Computed values

bare Mo(110), reaction Si(OH)(OtBu)3 → Si(OtBu)3* + OH* (Si(OH)(OtBu)3 = tris(tert-butoxy)(hydroxy)silane) at a full inhibitor layer of butanethiol (bound by BuSH → C4H9S* + ½ H2; 5.9 per nm²), 1.54 nm² cell by rev-vdW-DF2//r2SCAN+rVV10 (remark: not checked against measurements; a structure isn't fully relaxed; a surface atom is drawn up, over an unknown barrier; from a constrained structure, not a true saddle) -> transition-state energy (relative to the separated reactants) 8.81 eV, activation barrier (from the adsorbed state) 9.37 eV, shift of the transition-state energy by the inhibitor (inhibited less uninhibited surface, each at its best site) 10.39 eV
clean tungsten (110) surface, reaction Hf(OtBu)4 → Hf(OtBu)3* + OtBu* (Hf(OtBu)4 = tetrakis(tert-butoxo)hafnium) at a full inhibitor layer of butanethiol (bound by BuSH → C4H9S* + ½ H2; 6.1 per nm²), less one molecule per cell,, cell footprint 1.48 nm² by optB88-vdW//r2SCAN+rVV10 (remark: not checked against measurements; a surface atom is drawn up, over an unknown barrier; from a constrained structure, not a true saddle; the reference layer relaxed to a lower form) -> transition-state energy (relative to the separated reactants) 5.35 eV, activation barrier (from the adsorbed state) 6.69 eV, shift of the transition-state energy by the inhibitor (inhibited less uninhibited surface, each at its best site) 7.77 eV
amorphous SiO2 with 4.1 OH/nm², reaction O-H* + Cu(hfac)2 → O-Cu(hfac)* + Hhfac (Cu(hfac)2 = bis(hexafluoroacetylacetonato)copper) at a full inhibitor layer of (dimethylamino)trimethylsilane (bound by SiMe3(NMe2) + H* → SiC3H9* + C2H7N; 2.8 per nm²), cell footprint 1.45 nm² by optB88-vdW//r2SCAN+rVV10 (remark: not checked against measurements; one patch of a glass that a learned potential made; the slab has a lower form) -> transition-state energy (relative to the separated reactants) 1.04 eV, shift of the transition-state energy by the inhibitor (inhibited less uninhibited surface, each at its best site) 1.62 eV, reaction energy (from the separated reactants to the adsorbed products) 0.85 eV, reaction energy (from the separated reactants to the separated products) 0.60 eV
clean copper (111) surface, TiI4 adsorbed on a full inhibitor layer of butanethiol (bound by BuSH → C4H9S* + ½ H2; 6.1 per nm²), cell footprint 1.48 nm² by optB88-vdW//r2SCAN+rVV10 (remark: not checked against measurements) -> molecular adsorption energy (negative if bound) -0.75 eV
a-WO3 surface (4.1 OH nm⁻²) representing the native oxide of tungsten, reaction [C2H3O2]* + MoCl5 → Cl* + [C2H3O2]MoCl4 at a full inhibitor layer of acetic acid (bound by AcOH + OH* → C2H3O2* + H2O; 3.4 per nm²), less one molecule per cell,, lateral cell area 1.46 nm², under 10 Pa of gas by transition-state theory on rev-vdW-DF2//r2SCAN+rVV10 (remark: not checked against measurements; from a constrained structure, not a true saddle; one patch of a glass that a learned potential made; with estimated vibrations) -> log10 of the net rate per site in s⁻¹, ignoring competing reactions (250 °C) -4.3, log10 of the net rate per site in s⁻¹, ignoring competing reactions (400 °C) -3.5, log10 of the net rate per site in s⁻¹, ignoring competing reactions (550 °C) -2.9
amorphous HfO2 with 6.7 OH/nm², reaction O-H* + Hf(NMe2)4 → O-Hf(NMe2)3* + HNMe2 (Hf(NMe2)4 = tetrakis(dimethylamido)hafnium) at a full inhibitor layer of dichlorodimethylsilane (bound by SiMe2Cl2 + H* → SiC2H6Cl* + HCl; 3.3 per nm²), lateral cell area 1.19 nm², under 10 Pa of gas by transition-state theory on rev-vdW-DF2//r2SCAN+rVV10 (remark: not checked against measurements; a surface atom is drawn up, over an unknown barrier; one patch of a glass that a learned potential made; with estimated vibrations) -> log10 of the net rate per site in s⁻¹, ignoring competing reactions (150 °C) -26.1, log10 of the net rate per site in s⁻¹, ignoring competing reactions (250 °C) -22.1, log10 of the net rate per site in s⁻¹, ignoring competing reactions (350 °C) -19.4
clean TiN(100) surface, reaction Ru(cymene)(chd) → Ru(chd)* + cymene* (Ru(cymene)(chd) = (1,3-cyclohexadiene)(p-cymene)ruthenium) at a full inhibitor layer of aniline (bound by aniline → C6H6N* + ½ H2; 4.5 per nm²), lateral cell area 1.78 nm², under 10 Pa of gas by transition-state theory on rev-vdW-DF2//r2SCAN+rVV10 (remark: not checked against measurements; a surface atom is drawn up, over an unknown barrier; from a constrained structure, not a true saddle; its electronic state is in doubt; with estimated vibrations) -> Arrhenius activation energy of the reaction from the adsorbed state (250 °C) 5.98 eV, log10 of the rate constant of the reaction from the adsorbed state in s⁻¹ (250 °C) -45.0, log10 of the reaction probability per collision (250 °C) -59.7
Ru(0001), with a quarter layer of O in hcp hollows (2×2), reaction Hf(OtBu)4 → C16H35HfO4* + H* (by C-H scission, on the surface's metal atoms; Hf(OtBu)4 = tetrakis(tert-butoxo)hafnium), 1.76 nm² cell, gas at 10 Pa by transition-state theory on rev-vdW-DF2//r2SCAN+rVV10 (remark: this method missed its lab check on sticking probabilities; other bonds change too; with estimated vibrations) -> log10 of the reverse rate constant in s⁻¹ (250 °C) 6.8
clean distorted cubic-phase TaN(100), MoCl5 adsorbed on a full inhibitor layer of pyridine (bound by pyridine → C5H4N* + ½ H2; 5.2 per nm²), cell footprint 1.54 nm² by r2SCAN+rVV10 (remark: the adsorbed precursor is ionized, so this holds only at about one per cell; the ideal slab's distortion is peculiar to this cell; the reference layer relaxed to a lower form) -> shortest distance from the molecule's Mo to an inhibitor's H 2.94 Å, height of the precursor's Mo above the undisturbed layer's top heavy atom 3.4 Å, net Bader charge of the adsorbed molecule -0.90 e
a-Si3N4 with an areal density of 4.3 per nm² for NH2 and 4.3 per nm² for NH, tris(acetylacetonato)rhodium adsorbed, cell footprint 2.33 nm² by HSE06-D3(BJ)//r2SCAN+rVV10 (remark: not checked against measurements; one patch of a glass that a learned potential made; the slab has a lower form) -> molecular adsorption energy (negative if bound) -1.22 eV
bare Pt(111), reaction [C4H9O3P]H* + Hf(NMe2)4 → [C4H9O3P]Hf(NMe2)3* + HNMe2 (Hf(NMe2)4 = tetrakis(dimethylamido)hafnium) at a full inhibitor layer of butylphosphonic acid (bound by BuPO3H2 → PC4H10O3* + ½ H2; 4.8 per nm²), less one molecule per cell,, 1.67 nm² cell, gas at 10 Pa by transition-state theory on optB88-vdW//r2SCAN+rVV10 (remark: not checked against measurements; an upper limit; the reference layer relaxed to a lower form; with estimated vibrations) -> log10 of the net rate per site in s⁻¹, ignoring competing reactions (150 °C) 4.1, log10 of the net rate per site in s⁻¹, ignoring competing reactions (250 °C) 4.1, log10 of the net rate per site in s⁻¹, ignoring competing reactions (350 °C) 4.0
wurtzite CoO(0001) with 5.7 bridging OH per nm² (a model of native cobalt oxide), reaction HfCl4 → HfCl3* + Cl* at a full inhibitor layer of butylphosphonic acid (bound by BuPO3H2 → PC4H10O3* + H*; 2.8 per nm²), lateral cell area 1.40 nm², under 10 Pa of gas by transition-state theory on optB88-vdW//r2SCAN+rVV10 (remark: not checked against measurements; a higher saddle may lie on the way; from a constrained structure, not a true saddle; this method nearly closes the oxide's gap; with estimated vibrations) -> log10 of the rate constant of the reaction from the adsorbed state in s⁻¹ (250 °C) 7.6